{"formula": "Rb2LiAlF6", "sg": "P-3m1", "xc": "r2SCAN", "D_calc [g/cm^3]": 3.63, "energy relative to competing phases [meV per atom]": 24, "atomization energy per atom [eV/atom]": 4.64}